Calculated properties

1. V₅GeSi₂ [Fmmm], (100) slab: r2SCAN (remark: on (100), next to V) DFT-r2SCAN energy of side-by-side H₂ dissociation products -2.00 eV
2. LaCu₅Sn [P6₃/mmc], (101̄0) slab: r2SCAN (remark: on (10−10), next to Cu and La) DFT-r2SCAN energy of side-by-side H₂ dissociation products -0.71 eV
3. UMoSi [Pnma], (101) slab: r2SCAN (remark: on (101), next to Si and U) DFT-r2SCAN energy of side-by-side H₂ dissociation products -0.65 eV
4. Sc₅MgIn₃ [P6₃/mcm], (101̄0) slab: r2SCAN (remark: on the ScMgIn side of (10−10), next to In, Mg and Sc) DFT-r2SCAN energy of side-by-side H₂ dissociation products -1.21 eV